DFT results

ωB97M-V//ωB97X-D3(BJ) run on gas-phase dissociative ionization e⁻ + GeH3Et → GeH2Et⁺ + H + 2 e⁻ (remark: not checked against measurements) finished: thermochemical threshold energy at 0 K = 10.69 eV
rev-vdW-DF2 run on reaction Ru(PhEt)(chd)* → Ru(chd)* + PhEt* on Ru(0001) precovered with 1.3 PhEt per nm², 1.59 nm² cell, PhEt: ethylbenzene, chd: 1,3-cyclohexadiene (remark: this method missed its lab check on clean surfaces' barriers; any barrier to entering the layer is left out; the saddle is mainly another motion than the bond's breaking) finished: energy of the transition state relative to the gas-phase reactant = -0.20 eV
r²SCAN on r²SCAN+rVV10 geometries run on a-Al2O3 (7.2 F/nm²), S atom (bonded to H and C, and to Al of the surface) of intact adsorbed EtSH, surface coverage 0.90 nm⁻² (remark: one small patch, and a learned potential made the glass; the surface is metastable, as it has a lower form; a bond of the surface opens) finished: Bader charge of S (ground state) = -0.18 e, Bader charge of S (with the core hole, counting its charge) = -0.14 e, adsorbate's gain of Bader electrons with the core hole (which overstates the charge transfer) = 0.14
r²SCAN+rVV10//rev-vdW-DF2 run on dissociation of adsorbed SiF2I into adsorbed SiF2 and an adsorbed I atom on Si-terminated MnP-type RhSi(011) (axes b < a < c) (remark: not checked against measurements) finished: reaction energy (each species adsorbed separately) = -0.44 eV
transition-state theory on r²SCAN+rVV10 run on amorphous HfO2 film surface with an areal OH density of 6.7/nm², reaction O-[C6H11]* + HfCl4 → O-HfCl3* + [C6H11]Cl at a full inhibitor layer of 3-hexyne (bound by hexyne + H* → C6H11*; 2.5 per nm²), less one molecule per cell,, surface cell area 1.19 nm², p = 10 Pa (remark: not checked against measurements; one patch of a glass that a learned potential made; with estimated vibrations) finished: log10 of the prefactor of the reaction from the adsorbed state in s⁻¹ (250 °C) = 13.1, log10 of the rate constant of the reaction from the adsorbed state in s⁻¹ (250 °C) = -5.1
r2SCAN run on indium zinc oxide (amorphous, 1 In per 5 Zn), H atom (neighbours Zn at 1.61 Å (which has 3 O), Zn at 1.70 Å (3 O); nearest O at 2.33 and 2.42 Å) at interstitial H (charge -1; as H on metal; nearest metals Zn at 1.6 Å, Zn at 1.7 Å, Zn at 2.7 Å, Zn at 2.8 Å and In at 2.8 Å) (remark: such values missed their lab check, which had only other elements; a learned potential made the glass; usually not the lowest form at this charge) finished: quadrupole coupling C_Q of ²H = 0.050 MHz, field-gradient asymmetry η = 0.79
HSE06 (relaxed in HSE06) run on O_i in amorphous InGaZnO4, at a site where it rests at charge 0 as a peroxide ion, with O bonded to Ga at 2.00 Å, Zn at 2.28 Å, and O bonded to Ga at 1.93 Å, Zn at 2.14 Å, In at 2.43 Å (remark: a learned potential made the glass; not checked against measurements, and a related check on crystals missed; one site in one model; a lower form of another sort isn't counted) finished: transition level below conduction band (0/-1) = 0.20 eV, transition level above valence band (0/-1) = 2.22 eV
r²SCAN+rVV10//rev-vdW-DF2 run on SiHCl3 adsorbed on silicon-terminated C54-TiSi2(111) after deposition of 8.8 at./nm² of silicon, periodic surface cell of 1.36 square nanometres (remark: the same calculation in rev-vdW-DF2 missed its lab check on clean surfaces; a pose with a barely broken bond is lower; an adsorbed state may be short-lived) finished: change in adsorption energy from the clean surface (positive if weaker) = 0.00 eV
r²SCAN molecular dynamics run on rearranged form of amorphous Si3N4 with NH2 and NH, one impact of a neutral 15 eV Ar atom, incident along the normal, aimed at a point 0.1 Å from the highest Si atom, on a line that passes 0.60 Å from H 0.7 Å above the top and 0.66 Å from N at the top, slab at 0 K, at the moment of the greatest force on the projectile (remark: the total energy wasn't well conserved; one trajectory, not a mean; a learned potential made the glass) finished: kinetic energy of the projectile = 7.22 eV
HSE06 (relaxed in HSE06) + transition-state theory with r²SCAN prefactors run on single H trapped at an O vacancy in amorphous In–Ga–O with an In:Ga cation ratio of 1:2, averaged over sites (remark: a learned potential made the glass; not checked against measurements) finished: log10 of the lowest-barrier hop's rate per second (charge +1, from H on metal to a hydroxyl, at 100 °C) = -2.5, log10 of the lowest-barrier hop's rate per second (charge +1, from H on metal to a hydroxyl, at 250 °C) = 2.0, log10 of the lowest-barrier hop's rate per second (charge +1, from H on metal to a hydroxyl, at 400 °C) = 4.6
CCSD(T)//PBE0-D3(BJ) run on the gas-phase reaction cyclo[C(CH(CH3)2)CH2CH2C(CH3)CHCH] → cyclo[C(C(CH3)2)CH2CHC(CH3)CHCH] + H2 (remark: the same calculation in ωB97M-V missed its lab check on main-group barriers) finished: activation enthalpy at 298 K (one step) = 456.8 kJ/mol
ωB97M-V//ωB97X-D3(BJ) run on formation of the loosely bound complex SnCl(NH3)⁻ and a free Cl atom by DEA to SnCl2(NH3) in the gas phase (remark: not checked against measurements) finished: thermochemical threshold energy at 0 K = 3.28 eV
r²SCAN on HSE06 geometries run on 4H-silicon carbide, nearest-neighbor O_i–H_i pair, 4H polytype, charge 0, spin 1/2, about C1 symmetry, nucleus: C with 4 Si at 1.87 to 1.90 Å, 4.48 Å from the atom with the most spin (remark: this charge is never the stable one; in a test radical the isotropic part was over 25% off the all-electron value) finished: isotropic ¹³C hyperfine coupling a = 25.3 MHz, axial ¹³C hyperfine coupling b (A∥ = a + 2b) = 1.08 MHz
r²SCAN ΔSCF on r²SCAN+rVV10 geometries run on bare Si(100), with buckled dimers (p(2×2)), C atom (bonded to H and 2 C; one of 2 alike) of intact adsorbed benzotriazole, coverage 0.85 per nm² (remark: its lab check passed, but had no case like this; less sure, as electrons probably drifted into a level that the hole pulls down) finished: core-level C 1s binding energy (from the vacuum level of the adsorbate-free surface, calibrated to one measured line) = 290.17 eV
B2GP-PLYP-D3(BJ)//ωB97X-D3(BJ) run on electron-induced heterolytic cleavage WOI → WO⁺ + I⁻ in the gas phase (remark: not checked against measurements) finished: thermochemical threshold energy at 0 K = 8.15 eV
HSE06 run on ordered In0.125Al0.875N (Cm), As_N center, ordered-alloy cell, site 2a, Al coordination number 4, mean distance to these Al atoms 1.94 Å, with elemental reference states as the atomic chemical potentials (remark: an unsure finite-size correction; not checked against measurements) finished: formation energy with Fermi level at valence band top (charge +6) = 1.85 eV
r²SCAN ΔSCF on r²SCAN+rVV10 geometries run on fluorinated wurtzite ZnO(10-10), with 11.9 F per nm², surface Zn atom (bonded to 3 O, and to Cl of the adsorbate; 2.6 Å below the adsorbate-free surface's top heavy atom) beside reacted MoO2Cl2 (split into ClMoO2 (on F, O and Zn) and Cl (on Zn)), coverage 0.75 per nm² (remark: its lab check passed, but had no case like this; the surface is metastable, as it has a lower form; other products may be lower) finished: core-level Zn 2p3/2 binding-energy shift (relative to the substrate's own line) = 0.23 eV, initial-state part of the Zn 2p3/2 shift (relative to the substrate's own line) = 0.14 eV, final-state (screening) part of the Zn 2p3/2 shift (relative to the substrate's own line) = 0.09 eV
harmonic transition-state theory on r²SCAN+rVV10//rev-vdW-DF2 run on CH3CHCH2* → CH2CHCH2* + H* on Al/Rh-terminated RhAl(110) (remark: the same calculation in rev-vdW-DF2 missed its lab check on barriers) finished: log10 of the forward rate constant in s⁻¹ (200 °C) = 7.2, log10 of the forward rate constant in s⁻¹ (300 °C) = 8.2, log10 of the forward rate constant in s⁻¹ (400 °C) = 8.8, log10 of the backward rate constant in s⁻¹ (300 °C, per site at unit coverages) = 5.9, log10 of the reaction probability per collision from the gas (300 °C) = 0.0
RPBE on rescaled rev-vdW-DF2 geometries run on O_Pt defect 4.6 Å below the Pt(111) surface, O moves off-site on relaxation (remark: the same calculation in rev-vdW-DF2 missed its lab check on pure metals) finished: substitution energy (O taken from gaseous H2O minus H2, Pt returned to solid Pt) = 3.60 eV
rev-vdW-DF2 on r²SCAN+rVV10 geometries run on SiO2 glass, reaction Si-O + NH3 → Si-NH2 + H-O of one molecule with one Si-O bond, scission of a representative 1.61 Å bond, with 4 O around the attacked silicon and 2 Si subtending 158° at the leaving oxygen (remark: barely checked against measurements; a learned potential made the glass; probably about 0.2 eV too low, to judge by coupled cluster on molecules) finished: transition-state energy (relative to the free gas and the empty glass) = 1.61 eV
r2SCAN run on B-doped wurtzite AlN with B on 16.7% of cation sites, (0001) layer biaxially strained by +1%, one Al40B8N48 quasirandom cell, no configurational averaging (remark: the same calculation in r2SCAN+rVV10 missed its lab check) finished: optical permittivity perpendicular to c = 4.35, optical permittivity along c = 4.49
r²SCAN-D4//PBE0-D3(BJ) run on gas-phase reaction Zr(NH2)2(NMe2)2 → Zr(NH2)(NMe2)2 + NH2 (remark: not checked against measurements) finished: bond dissociation enthalpy at 298 K = 390.9 kJ/mol
RPBE on rescaled rev-vdW-DF2 geometries run on Hf in place of one Ir atom 2.3 Å below the Al/Ir-terminated IrAl(110) surface (remark: the same calculation in rev-vdW-DF2 missed its lab check on pure metals) finished: substitution energy (Hf taken from solid Hf, Ir returned to solid Ir) = 0.65 eV, segregation energy (from the like site 4.4 Å deep, negative if this site is favored) = -1.30 eV
HSE06 run on cubic diamond (carbon), nearest-neighbor V_C–V_C pair, charge +1, spin 1/2, about Cs symmetry, nucleus: C with 4 C at 1.54 to 1.56 Å, 2.43 Å from the atom with the most spin, mean of 2 alike, the lower in isotropic coupling's size of 2 such (remark: may be spin-contaminated) finished: principal ¹³C hyperfine value (smallest in size) = 18.7 MHz, principal ¹³C hyperfine value (middle in size) = 18.9 MHz, principal ¹³C hyperfine value (largest in size) = 28.0 MHz, core-polarization part of the isotropic ¹³C hyperfine coupling = -2.89 MHz
r2SCAN run on NiAl (Pm-3m), Zr on Ni's site at the antiphase boundary on (110), with a shift of 1/2[1-11], after sliding sideways from the ideal structure finished: distance from Zr to its nearest atom (on the site nearest the fault plane) = 2.59 Å, Bader charge of Zr (far from the fault) = 0.82 e, distance from Zr to its nearest atom (far from the fault) = 2.666 Å, relaxation volume (far from the fault) = 17.0 Å³
scalar-relativistic CCSD(T) run on single gas-phase pair of neutral Sr and Ta atoms, lowest electronic state found, unrestricted calculation (remark: unlike r2SCAN's) finished: net number of unpaired spins (0.9 Å apart) = 1, net number of unpaired spins (1.8 Å apart) = 1, net number of unpaired spins (2 Å apart) = 1
r²SCAN+rVV10 on rev-vdW-DF2 geometries run on bare monoclinic ZrO2(-111), ordered monolayer of the carboxylic acid C13H26O2 (R-COOH → RCOO* + H*, R = dodecyl, H* on a surface anion), 4.51 molecules per nm², 2 per cell (remark: this kind of calculation missed its lab check; such changes were mostly too negative) finished: change in work function on coating (the step in the vacuum level, with no band bending) = -1.28 eV
PBEsol + non-self-consistent spin-orbit coupling on rescaled r²SCAN geometries run on osmium (P63/mmc), unsupported Ø 0.63 nm nanowire with [2-1-10] axial orientation, made, longitudinal transport at 300 K, 6 atoms per period (remark: not checked against measurements) finished: ballistic conductance (Fermi level shifted by -0.2 eV) = 6.14 G₀, ballistic conductance (Fermi level shifted by -0.1 eV) = 6.49 G₀, ballistic conductance (Fermi level shifted by +0.1 eV) = 5.23 G₀, ballistic conductance (Fermi level shifted by +0.2 eV) = 5.02 G₀
RPBE//rev-vdW-DF2 run on MoF6 on B/Mo(110) at an B precoverage of 23.2 atoms/nm², periodic surface cell of 1.12 square nanometres (remark: the same calculation in rev-vdW-DF2 missed its lab check on clean surfaces; it binds differently on the clean surface) finished: change in adsorption energy from the clean surface (positive if weaker) = 1.59 eV
ωB97M-V/C-PCM//B3LYP-D4 run on reaction of H3O⁺(aq) with the SiCN model cluster Si(NH2)3-N(CH3)2 that hydrolyzes the Si–N bond, 3 extra explicit H2O, [etchant] = 1 M, associative pathway (remark: this method missed its lab check; the change with temperature is unreliable; probably overstates the barrier, as another protonated group would leave first; ωB97M-V's Si-N barriers are far below those from measured etch rates) finished: log10 of the Eyring rate per bond in s⁻¹ (80 °C, 1 mol/L of etchant) = 6.1, log10 of the Eyring rate per bond in s⁻¹ (160 °C, 1 mol/L of etchant) = 6.8
HSE06 on r²SCAN geometries run on a-In–Ga–Zn–O with cation ratio In:Ga:Zn = 2:2:1, In atom (bonded to 7 O; to 6 O without the defect; 2.75 Å from the defect) at interstitial H (charge +1; as a hydroxyl; nearest metals In at 2.5 Å, In at 2.7 Å, In at 2.7 Å, In at 2.7 Å and Zn at 2.7 Å) (remark: such values missed their lab check, which had only other elements; a learned potential made the glass; includes a lasting rearrangement of the glass; the sign means little, as η is near 1) finished: quadrupole coupling C_Q of ¹¹⁵In = 123 MHz
PBE0-D3(BJ)//ωB97X-D3(BJ) run on gas-phase dissociative ionization e⁻ + GaMe(PH3) → Ga(PH3) + CH3⁺ + 2 e⁻ (remark: not checked against measurements) finished: thermochemical threshold energy at 0 K = 12.42 eV